{"formula": "monoclinic Mn3Fe2O8 (manganese iron oxide)", "sg": "C2/m, #12", "xc": "PBE+U", "density [g/cm³]": 4.27}
{"formula": "monoclinic LiFeW2O8 (lithium iron tungsten oxide)", "sg": "C2/c, #15", "xc": "r²SCAN+U", "formation energy [eV/atom]": -2.17}
{"formula": "orthorhombic CoO3H3", "sg": "P212121, #19", "measured": "CoO3H3 (phase not stated): density 4.46 g/cm³", "xc": "r²SCAN+U+rVV10", "density [g/cm³]": 4.10, "energy above competing phases [meV/atom]": 10}
{"formula": "Al2SiO2N2", "sg": "P21/m", "xc": "PBE", "volume [Å³/atom]": 11.3}